Simulation summary

a Si dangling bond (backed by three O) near the interface of SiO2 on Si0.5Ge0.5(001) strained to Si, 3.6 Å into the amorphous SiO2 from interface 2, total charge 0, reaction: Si-H + NH3 → Si-NH2 + H2 by HISS (remark: one path at one site in one model; an end point may not be fully relaxed; the products have a lower arrangement; not checked against measurements) => energy of the final state relative to the neutral passivated site alone and NH3 in the gas -0.09 eV